Computed values

r2SCAN+rVV10 run on H-covered Si(001)-2×1 with rebonded SB steps, reaction SiHCl3(g) + H* → SiHCl2* + HCl(g) (exchange with a surface group; the two bonds swap partners) at a surface Si atom that is rebonded to a step, 4.73 nm² cell finished: TS distance between the two Si atoms that become bonded = 2.71 angstrom, d(Cl–H) at the TS (bond formed) = 1.91 angstrom, d(Si–Cl) at the TS (bond cleaved) = 2.87 angstrom, d(Si–H) at the TS (bond cleaved) = 1.74 angstrom, lower bound on the imaginary frequency of the transition state = 522 1/cm